Calculated properties

| Crystal | System | Functional | Remark | Core-level Zn 2p binding-energy shift (relative to its element's mean in the defect-free film) [eV] |
|---|---|---|---|---|
| amorphous InGaZnO4 generated with a cooling rate of 3 K/ps | Zn atom (neighbours O at 1.96, 2.09 and 2.18 Å; H at 1.54 Å; nearest metal Ga at 3.07 Å; 1.54 Å from the defect) at interstitial H (charge -1; as H on metal; nearest metals Zn at 1.5 Å, Ga at 2.5 Å, Ga at 2.7 Å, In at 2.9 Å and Ga at 3.0 Å) | r2SCAN ΔSCF | not checked against measurements; a learned potential made the glass; usually not the lowest form at this charge; includes a lasting rearrangement of the glass; without the cell's charged background, about 0.2 eV higher per unit of positive charge | 0.05 |